Calculated properties

r²SCAN+rVV10 run on bare TiN(100), H2 adsorbed on a full inhibitor layer of thiophene (bound by thiophene → C4H3S* + ½ H2; 3.9 per nm²), 1.78 nm² cell finished: shortest distance from the molecule's H to the surface's Ti = 2.16 Å, net Bader charge of the adsorbed molecule = -0.01 e